- Ta$_{5}$Cr [C2/m, monoclinic]: r2SCAN shortest bond length from Ta to its first coordination sphere 2.689 angstrom, maximum first-shell bond length around tantalum 3.436 angstrom